Aurivillius-phase strontium bismuth tantalate (space group Cmc21, orthorhombic), Ag at the Bi position, with the pure elements as reservoirs by rev-vdW-DF2 with HSE06 band edges (remark: not checked against measurements) → formation energy with Fermi level in mid gap 3.69 eV, most stable charge with Fermi level in mid gap -2 e